Computed values

Within r2SCAN meta-GGA, HgCd$_2$S$_3$ [I$\bar{4}$m2] ((001) in-plane biaxial strain of +1%) (remark: without LO-TO splitting) is found to have a top optical phonon of 278 cm⁻¹.
Zn$_3$CdMg$_2$O$_6$ [P3m1] was studied in MACE-MPA-0 (machine-learned potential), where its elastic constant C44 equals 56.10 GPa.